Simulation summary

PBEsol on HSE06 geometries run on baddeleyite-type HfO2, oxygen self-interstitial neighboring a niobium atom occupying a hafnium lattice site, charge 0, spin 1/2, about C1 symmetry (remark: this charge is never the stable one) finished: net spin on all the Hf atoms = -0.02 electrons, net spin on all the Nb atoms = 0.00 electrons, net spin on all the O atoms = 1.02 electrons
HSE06 run on HfZrO4 (space group Pc), N on O's site next to Y on Zr's site, polar orthorhombic phase, Hf and Zr in alternate (001) planes, charge +1, spin 1/2, on the O site with 2 Hf and 1 Zr at a mean 2.11 Å, about C1 symmetry finished: net spin on all the Hf atoms = 0.00 electrons, net spin on all the N atoms = 0.67 electrons, net spin on all the O atoms = 0.30 electrons, net spin on all the Y atoms = 0.02 electrons, net spin on all the Zr atoms = 0.01 electrons